Calculated properties

* Cd2SeTe (R3m, No. 160): RPBE+D3 calculated direct band gap 0.496 eV
* ZnSnO2 (P4mm, No. 99): SevenNet-0+D3(BJ) (machine-learned potential) (remark: without LO-TO splitting) highest-frequency Γ mode without LO–TO splitting 472 cm⁻¹
* CsRb2Mn2F9 (P6_3/mmc, No. 194): PBE+U lattice parameter a 6.274 Å, unit-cell edge length c 15.19 Å
* Li2VSe2 (P-4m2, No. 115), P-4m2 order with 33% unlike pairs: GGA-PBEsol DOS within ~0.4 eV of E_F 0.445 states/eV per atom, spin polarization near the Fermi level 92.88 %, highest spin moment of any atom 2.496 μ_B, total energy minus that of the P-4m2 configuration in which 67% of pairs are unlike 40.88 meV/atom
* AgMgGa2Ge2 (P3m1, No. 156): GGA-PBEsol (remark: doubtful: the k-mesh, or the interpolation on it, may be too coarse) cell volume per atom 18.9 Å3/atom
* TiSnS4 (P3m1, No. 156), at 0.5 GPa: PBE+rVV10L m_h* (harmonic average over directions) 0.698 m_e
* PtAgCuAl (Pmmm, No. 47), at 6 GPa: GGA-PBE DOS within ~0.2 eV of E_F 0.361 states/eV per atom, mean carrier speed at the Fermi energy 7.137 10⁵ m/s
* ScAlN2 (P4/mmm, No. 123), +2.4% biaxial strain in the (100) plane: revPBE cell volume per atom 10.7 Å3/atom
* Hg2SSe (Cm, No. 8), +2.4% biaxial strain in the (010) plane: LDA energy difference ΔE with respect to the unstrained lattice 7.303 meV/atom, half-trace of the in-plane stress tensor (compression negative) 1.877 GPa
* Pb4Te3S (Cmmm, No. 65), on the lattice of In4Te3S: GGA-PBE mean nearest-neighbour distance 3.096 Å, mean first-shell distance ⟨R⟩ for the Pb site 3.412 Å
* WMo3S4Te4 (Pm): rev-vdW-DF2 enthalpy of formation -0.57 eV atom⁻¹
* MgO (F-43m, No. 216): HSE06@PBE calculated energy gap 5.21 eV [experimental value: MgO (Fm-3m): band gap = 7.77 eV]
* Nb2CN (R-3m, No. 166), +1.6% uniaxial strain along [0001], other dimensions held: GGA-PBE softest optical mode frequency at q = 0 (negative if unstable) 154.9 cm⁻¹
* LiAg3Rh2O6 (C2/m, No. 12), +1.5% uniaxial strain along [001]: GGA-PBE lattice parameter a 5.295 Å, unit-cell parameter b 9.127 Å, unit-cell edge length c 6.635 Å, volumetric mass density 6.859 g/cm3, mean nearest-neighbour distance 2.044 Å, shortest center-to-vertex distance in the Rh coordination polyhedron 2.003 Å
* CoAl (R-3m, No. 166), spins alternating (0001) planes: GGA-PBE cell volume per atom 12.4 Å3/atom
* TaNbRe2 (P2/m, No. 10): r²SCAN DOS within ~0.2 eV of E_F 0.502 states/eV per atom, mean carrier speed at the Fermi energy 6.638 10⁵ m/s